crystal, symmetry, case, functional, largest lasting magnetic moment of any d shell in the paramagnetic regime [Bohr magnetons], instantaneous d-shell moment (maximum over sites) [Bohr magnetons], mass enhancement m*/m
CS₂V₂, No. 164, "ultrathin sheet, 3 layers", PBEsol+DMFT, 0.080, 1.746, 1.167